r2SCAN predicts that tantalum(III) nitride (TaN) in P-62m, hexagonal (ε phase, tension parallel to [10-10] under uniaxial-stress conditions) has a stored elastic energy at 1% elongation of 1.6 meV per atom, a stored elastic energy at 2.5% elongation of 9.8 meV per atom, a stored elastic energy at 5% elongation of 37.6 meV per atom, a stored elastic energy at 7.5% elongation of 80.9 meV per atom, a stored elastic energy at 10% elongation of 137.2 meV per atom and a stored elastic energy at 12.5% elongation of 203.8 meV per atom.